DFT results

A neutral Ti-on-W antisite (site 1 of 2) in TiWN2 in P3m1 (32-atom cell) was studied in OFR2, where its density of states within about 0.4 eV of the Fermi level equals 0.542 states/eV per atom. Within HISS, Sb substituting for Si in GdMnSi in P4/nmm (1 in 8) is found to have a density of states within about 0.4 eV of the Fermi level of 0.424 states/eV per atom, a spin polarisation near the Fermi level of -22.28 %, a net spin moment of the cell of 92.91 μB and a largest spin moment on one atom of 7.338 μB.